Computed values

We ran transition-state theory on optB88-vdW//r²SCAN+rVV10 on the reaction O-H* + Hf(NMe2)4 → O-Hf(NMe2)3* + HNMe2 (Hf(NMe2)4 = tetrakis(dimethylamido)hafnium) at a full inhibitor layer of (diethylamino)trimethylsilane (bound by SiMe3(NEt2) + H* → SiC3H9* + C4H11N; 2.5 per nm²) on a-HfO<sub>2</sub> with a surface OH coverage of 6.7 per nm² (1.19 nm² cell, gas at 10 Pa) (remark: not checked against measurements; a surface atom is drawn up, over an unknown barrier; one patch of a glass that a learned potential made; the top may be a constrained point on the way into the layer; with estimated vibrations) and found that its log10 k<sub>r</sub> (reverse reaction, k<sub>r</sub> in s⁻¹) at 250 °C is 4.9.
When an isolated pair of neutral Mo and Re atoms (lowest electronic state found, head-on collision, by centre-of-mass energy) is calculated with scalar-relativistic MP2 (remark: not checked against measurements; lacks spin-orbit coupling, which matters here), the minimum internuclear distance at a collision energy of 100 eV is 1.146 Å.